Cd2SSe (Pm) / PBEsol / smallest first-neighbour distance of cadmium: 2.521 Å / longest Cd bond length in the first coordination shell: 2.642 Å
Cd1 In2 Sb4 Sn1 (No. 8) / PBEsol / smallest first-neighbour distance of cadmium: 2.771 Å / longest Cd bond length in the first coordination shell: 2.846 Å
H2CdGeO4 (Pm), -0.5% biaxial strain in the (001) plane / PBEsol (remark: doubtful) / smallest first-neighbour distance of cadmium: 2.210 Å
ordered Cd0.75Zn0.25S (No. 8) / r2SCAN / smallest first-neighbour distance of cadmium: 2.507 Å / longest Cd bond length in the first coordination shell: 2.574 Å